Formula; Space group; Case; Theory; Remark; Result
B1 RbF; -; p-type transport; r2SCAN + SOC; -; "thermoelectric power at 600 K and a carrier density of 1e+18 cm⁻³ 976 μV K⁻¹; thermoelectric power at 600 K and a carrier density of 1e+19 cm⁻³ 778 μV K⁻¹; thermoelectric power at 600 K and a carrier density of 1e+20 cm⁻³ 579 μV K⁻¹; thermoelectric power at 600 K and a carrier density of 1e+21 cm⁻³ 381 μV K⁻¹"
RbCuMnTe2; I-4m2; -; r2SCAN+rVV10; -; "average phonon frequency of the Rb atoms 69 1/cm; average phonon frequency of the Cu atoms 92 1/cm; average phonon frequency of the Mn atoms 160 1/cm; average phonon frequency of the Te atoms 101 1/cm"
MgAl6O10; Cm; -; r2SCAN meta-GGA; -; "maximum squared thickness-shear coupling factor 0.0 %; max. e31,f (clamped film) 0.08 C m⁻²; maximum harvesting FOM (e31,f)²/(ε_0ε_r) 0.08 GPa"
ordered GaAs0.875P0.125; F-43m; -; r2SCAN meta-GGA; -; "maximum longitudinal piezoelectric stress coefficient 0.27 C m⁻²; largest longitudinal piezoelectric modulus d 2.2 pC/N; maximum shear piezoelectric response d_shear 3.8 pC/N; magnitude of the piezoelectric charge constant under hydrostatic pressure 0.0 pC/N; effective g33 along the optimum direction 18.3 mV m/N; max. thickness-mode k² 0.4 %"
La2FeSbO7; Imma; -; HSE06 hybrid DFT; -; "optical permittivity ε_opt 4.37; index of refraction 2.09; birefringence 0.081; below-gap reflectance 0.125; high-frequency polarizability α∞ 18.7 Å³ per formula unit"
Sr2GeSe4; P21; -; r2SCAN+rVV10 and r2SCAN; signs depend on the cell's orientation; "e34 coefficient 0.05 C m⁻²; e36 coefficient 0.02 C m⁻²"
Hf2GaC; P63/mmc; -; r2SCAN meta-GGA; -; "plasma energy ħω_p 4.3 eV; root mean square electron velocity on the Fermi surface 0.66 ×10⁶ m/s; N(EF) for both spins 0.26 per eV per atom; electron-phonon coupling strength 0.29; transport EPC parameter 0.34; λtr-weighted median phonon energy 15 meV"
LiCaPO4; P31c; -; r2SCAN meta-GGA; has imaginary modes; "most imaginary phonon frequency -45 1/cm; upper limit of the phonon spectrum 1143 1/cm; highest long-wavelength LO phonon frequency ωLO 1143 1/cm"